Computed values

[PBEsol] PbCd4TeSe4 (Cm): energy of formation = -0.46 eV per atom
[PET-MAD-S 1.6 (machine-learned potential)] LiMgPtBi (F-43m): energy of formation = -0.51 eV per atom
[LDA] Li4OBr2 (I4/mmm): energy of formation = -1.93 eV per atom
[LDA] RuNi2Al3 (P4/mmm) (remark: doubtful: it includes the strain energy of another functional's geometry): energy of formation = -0.70 eV per atom
[HSE06] Ti6Si2P (P-62m) (remark: doubtful: it includes the strain energy of another functional's geometry): energy of formation = -0.94 eV per atom
[PET-MAD-S 1.6 (machine-learned potential)] Cd5HgTe6 (P3m1): energy of formation = -0.52 eV per atom
[SCAN] ordered Ga0.25Al0.75As0.75Sb0.25 (P3m1): energy of formation = -0.41 eV per atom
[SCAN] MgSc3Ir2 (P4/mmm): energy of formation = -0.86 eV per atom
[RPA@r2SCAN] WPtNi2 (I-4m2): energy of formation = -0.18 eV per atom
[r2SCAN] HfTaN2 (I41/amd): energy of formation = -1.42 eV per atom
[r2SCAN] CaLa2GeO (P4/mmm): energy of formation = -1.57 eV per atom
[BEEF-vdW] ordered Mg0.5Cd0.25Hg0.25Te (I-4): energy of formation = -0.56 eV per atom
[MACE-MPA-0 (machine-learned potential)] Li2Ag2TiSe4 (C222): energy of formation = -0.71 eV per atom
[LDA] B7N6As (R3m) (remark: doubtful: it includes the strain energy of another functional's geometry): energy of formation = -1.14 eV per atom
[N12] SiO2 (silica) (P1) (remark: doubtful: it includes the strain energy of another functional's geometry): energy of formation = -2.88 eV per atom [measured: SiO2 (phase not stated): formation enthalpy -910.9 kJ/mol (298.15 K, solid)]
[LDA] Hf2SiN (P63/mmc): energy of formation = -1.40 eV per atom
[vdW-DF-cx] Al2At3 (I41/amd) (remark: doubtful: it includes the strain energy of another functional's geometry): energy of formation = -0.03 eV per atom
[PBEsol] HfNb3N4 (Pmm2): energy of formation = -1.43 eV per atom
[GAM] La2Se3 (lanthanum(III) selenide) (C2/c) (remark: doubtful: it includes the strain energy of another functional's geometry): energy of formation = -1.63 eV per atom [measured: La2Se3 (cubic, I-43d): formation enthalpy -933 kJ/mol (298 K)]
[r2SCAN] CGeSi3 (R3m): energy of formation = 0.36 eV per atom
[GAM] Y2LiSn (P4/mmm) (remark: doubtful: it relaxed to a cell whose proportions differ from the given one's by over 8%): energy of formation = -0.29 eV per atom
[AM05] Ta3VN2 (P3m1): energy of formation = -1.04 eV per atom
[LDA] PtSn2S5Se (P3m1) (remark: doubtful: it includes the strain energy of another functional's geometry): energy of formation = -0.47 eV per atom
[r2SCAN+rVV10+SOC] Ag2YInI6 (R3): energy of formation = -1.04 eV per atom